At the rev-vdW-DF2 level, AlCl3 adsorbed on Al-terminated RuAl(100) precovered with 1.9 chd per nm² (1.61 nm² cell, chd: 1,3-cyclohexadiene) shows a shortest bond from adsorbate Al to surface Ru of 2.48 Å, a shortest bond from adsorbate Al to surface Al of 2.72 Å, a shortest bond from adsorbate Cl to surface Al of 2.41 Å and a longest Al-Cl bond length within the adsorbate of 2.31 Å.